DFT results

- hexagonal RaTiO3 (P6_3/mmc, hexagonal): r2SCAN atomic volume 15 Å^3/atom
- ScVCl2F4 (P1), gap: own, wavelength: 589, thickness: 500: r2SCAN+U with independent particles and r2SCAN+U's gap independent-particle electronic dielectric constant 3.32
- hexagonal CsTiBr3 (P6_3/mmc, hexagonal): r2SCAN+rVV10 formation enthalpy -1.7 eV/atom
- hexagonal Lu3RhAg2Al3 (P-62m, hexagonal): r2SCAN net magnetic moment μ 0.0 μB/atom
- ZrNbC2 (R-3m): the RPA on formation and cohesion (on PBEsol's orbitals) (remark: from hcp Zr) RPA energy of formation ΔE_f -0.87 eV/atom
- rhombohedral LiBe3F7 (R3, rhombohedral): PBE net magnetic moment μ 0.0 μB/atom
- trigonal Sn2Mo3O8 (P3m1, trigonal): r2SCAN+rVV10 atomic volume 15 Å^3/atom
- orthorhombic Hf3B8 (Fmmm, orthorhombic): r2SCAN atomic volume 10 Å^3/atom
- hexagonal Na2MgSi (P6_3/mmc, hexagonal): r2SCAN crystal density 1.74 g cm⁻³, cohesive energy (E_coh) 2.22 eV/atom
- tetragonal LaMo4B4 (P4_2/n, tetragonal): r2SCAN net magnetic moment μ 0.0 μB/atom
- Mg2Sn (P-62m): PBE formation enthalpy -0.1 eV/atom [experimental value: Mg2Sn (calcium fluoride structure, Fm-3m): formation enthalpy -78 kJ/mol]
- orthorhombic PaOClF2 (Pnma, orthorhombic): r2SCAN+rVV10 crystal density 6.64 g cm⁻³, cohesive energy (E_coh) 6.13 eV/atom